First-principles data

DFT (PBEsol) run on LaIr5 [P6/mmm], lattice parameters set to LaCu5 values finished: theoretical energy gap = 0.00 eV [experimental value: unstrained LaIr5 (D2d, P6/mmm): band gap 0 eV (a metal, no gap)]